Simulation summary

amorphous In-Ga oxide (In:Ga = 2:1), O atom (bonded to 3 Ga; to 1 In and 2 Ga without the defect; 2.16 Å from the defect) at an O vacancy (charge 0; the missing O was bonded to 2 In and 2 Ga; nearest metals In at 1.8 Å, Ga at 1.8 Å, In at 2.1 Å, Ga at 2.3 Å and Ga at 3.7 Å); HSE06 on r²SCAN geometries (remark: such values missed their lab check; a learned potential made the glass); quadrupole coupling C_Q of ¹⁷O 5.78 MHz
fluorinated monoclinic HfO₂(-111) surface at a F coverage of 18.3 nm⁻², reaction Hf(C2H5)2* + 2 F* → Hf vacancy + HfF2(C2H5)2(g) at a top Hf atom (originally bonded to 6 F; already out on the surface, 6.3 Å from its lattice site), restructured surface, 1.31 nm² supercell; r²SCAN+rVV10 (remark: not checked against measurements; the surface has many rebuilt forms, and lower ones may exist; the surface is metastable, as it has a lower form); desorption energy of the etch product 2.53 eV
2H-aluminium nitride, (Ti_Al + Zr_Al) complex, charge -1, spin 1/2, about Cs symmetry, nucleus: Al with 4 N at 1.85 to 1.91 Å, 4.08 Å from the atom with the most spin, mean of 2 alike; HSE06 (remark: the ground state is unsure; the isotropic part lacks core polarization); isotropic ²⁷Al hyperfine coupling a -9.88 MHz; axial ²⁷Al hyperfine coupling b (A∥ = a + 2b) 1.45 MHz
beta-gallia, (Ca_Ga + Li_Ga) complex, net charge -1, at one Ga lattice position having 4 O atoms 1.84 to 1.87 Å away and another having 6 O atoms 1.94 to 2.07 Å away; r2SCAN; Bader charge of O (mean over 2 atoms 3.4 Å from the defect's centre) -1.33 e; Bader charge of O (one atom 4.0 Å from the defect's centre) -1.31 e; Bader charge of Ga (one atom 4.1 Å from the defect's centre) 1.99 e; Bader charge of O (mean over 2 atoms 4.1 Å from the defect's centre) -1.31 e; Bader charge of O (one atom 4.6 Å from the defect's centre) -1.31 e